Ga3GeRh4Y2 [No. 115]; r2SCAN meta-GGA; formation enthalpy -0.87 eV per atom
Nb2Ta3W3 [No. 71]; r2SCAN meta-GGA; formation enthalpy -0.04 eV per atom